orthorhombic RuW3Ni2Cu2Al8 (Fmmm) / PBEsol (remark: doubtful: the cell and its end members may not have kept one structure) / energy of mixing from Ru2NiCuAl4 and W2NiCuAl4 in the Pmmm structure 46.71 meV/atom
orthorhombic Ru3WNi2Cu2Al8 (Fmmm) / HSE06 (remark: doubtful: it includes the strain energy of another functional's geometry) / energy of mixing from Ru2NiCuAl4 and W2NiCuAl4 in the Pmmm structure 90.11 meV/atom